TiRu₂CN₂ in P3̄m1, trigonal by r²SCAN+SOC => ΔEf -0.16 eV atom⁻¹
CaAu₂Sn₂ in P2₁/m, monoclinic by DFT (LDA) (remark: doubtful: it includes the strain energy of another functional's geometry) => ΔEf -0.52 eV atom⁻¹
Al₅P₃As₂ in R3m, rhombohedral by PET-OMat-S (machine-learned potential) => ΔEf -0.56 eV atom⁻¹
GaPSe₄ in P4̄2c, tetragonal by rVV10 => ΔEf -0.21 eV atom⁻¹
Mg₂Zn₃Te₅ in I4/mmm, tetragonal by DFT-PBEsol => ΔEf -0.40 eV atom⁻¹
Hf₄ZrTiN₄ in P2/m, monoclinic by vdW-DF2 => ΔEf -1.39 eV atom⁻¹
SrSnP in P4/nmm, tetragonal by DFT-r2SCAN => ΔEf -0.88 eV atom⁻¹
ZnCo3Al2 in P4/mmm by SCAN => ΔEf -0.44 eV atom⁻¹
BeOsSi in I4mm, tetragonal by DFT-PBEsol => ΔEf -0.54 eV atom⁻¹
ScZrTi₂P₂ in I4mm, tetragonal by LAK (remark: doubtful: it includes the strain energy of another functional's geometry) => ΔEf -1.16 eV atom⁻¹
ZrPt₂ in Immm, orthorhombic by DFT-PBEsol => ΔEf -0.99 eV atom⁻¹
Sc2Ir3Zn in P-3m1 by rev-vdW-DF2 (remark: doubtful: it includes the strain energy of another functional's geometry) => ΔEf -0.74 eV atom⁻¹